MoRhPt (I4mm), neutral Pt vacancy, 27-atom cell; GGA-PBEsol; density of states within about 0.4 eV of the Fermi energy: 0.814 states/eV per atom
Ti2Ni3Cu3 (R32), neutral Ni-on-Ti antisite, 32-atom cell; HISS; density of states within about 0.4 eV of the Fermi energy: 0.386 states/eV per atom
intermetallic Ca2La2Ru (P2/m), Ni_Ru, 1 in 6; r2SCAN meta-GGA; density of states within about 0.4 eV of the Fermi energy: 0.933 states/eV per atom
Lu3ScCS3 (Amm2); GGA-PBEsol; density of states within about 0.4 eV of the Fermi energy: 0.274 states/eV per atom; mixing energy relative to Sc4CS3 and Lu4CS3 in the Cmmm structure: 11.52 meV/atom
intermetallic BaPdIn (P213); TM; density of states within about 0.4 eV of the Fermi energy: 0.670 states/eV per atom
NiBi2 (Pa-3), (110) surface, 6.9 Å film; DFT-LDA; density of states within about 0.4 eV of the Fermi energy: 0.541 states/eV per atom
Sc3Ru2In3 (P31m), neutral Sc vacancy, 24-atom cell; r2SCAN meta-GGA; density of states within about 0.4 eV of the Fermi energy: 0.684 states/eV per atom
CV2 (P-3m1), Bi substituting for V, 16.7% Bi; GGA-PBEsol; density of states within about 0.4 eV of the Fermi energy: 0.555 states/eV per atom
rock-salt TiC (Fm-3m), Re substituting for Ti, 6.25% Re; GGA-PBEsol; density of states within about 0.4 eV of the Fermi energy: 0.266 states/eV per atom
Y3Sc3RhPbSi (P-6); r2SCAN+rVV10 (remark: doubtful: the average over energy may be far from the value at the Fermi level itself, and can even change the other way); density of states within about 0.4 eV of the Fermi energy: 1.002 states/eV per atom
Ta15GeCo8 (Imm2); SCAN+rVV10 (remark: doubtful: the average over energy may be far from the value at the Fermi level itself, and can even change the other way); density of states within about 0.4 eV of the Fermi energy: 0.870 states/eV per atom
B2 cobalt aluminide, W_Al, 1 in 16; r2SCAN+rVV10; density of states within about 0.4 eV of the Fermi energy: 0.416 states/eV per atom; spin polarisation near the Fermi level: 52.16 %; total magnetization of the cell: 5.446 μ_B; largest on-site spin moment: 0.536 μ_B
intermetallic YbCo3 (R-3m); EV93 (remark: 4f moments left out); density of states within about 0.4 eV of the Fermi energy: 1.114 states/eV per atom; spin polarisation near the Fermi level: -73.77 %; largest on-site spin moment: 1.652 μ_B
Ge5Si2C (Cm), neutral Ge_Si (site 2 of 2), 32-atom cell; HSE06 hybrid DFT; density of states within about 0.4 eV of the Fermi energy: 0.029 states/eV per atom
intermetallic V4MnIr5 (P4/mmm), Ta_V (site 2 of 2), 25% Ta; GGA-PBEsol; density of states within about 0.4 eV of the Fermi energy: 1.059 states/eV per atom; spin polarisation near the Fermi level: 4.24 %; total magnetization of the cell: 2.84 μ_B; largest on-site spin moment: 2.772 μ_B
DyCo2Si2 (I4/mmm), neutral Si-on-Co antisite, 25-atom cell; MVS; density of states within about 0.4 eV of the Fermi energy: 0.706 states/eV per atom; spin polarisation near the Fermi level: -19.08 %; total magnetization of the cell: 27.64 μ_B; largest on-site spin moment: 5.065 μ_B